DFT results

Within DFT-PBE, the (100) face of orthorhombic WMoN2 (Imm2) (4.3 Å thick film) is found to have a WF of 4.2 eV.
Within DFT (LDA), a sheet of ZrSnSSe3 (Cm) (2 layers) (remark: doubtful) is found to have a WF of 6.0 eV.